Calculated properties

Crystal  Space group  Method  Result
Hg2 Yb1  P6/mmm, hexagonal  r²SCAN  average Bader volume of Yb 17.7 Å³; average Bader volume of Hg 27.6 Å³
CeGdO2S  P3m1  r²SCAN  average Bader volume of Ce 18.4 Å³; average Bader volume of Gd 15.5 Å³; average Bader volume of O 14.5 Å³; average Bader volume of S 27.6 Å³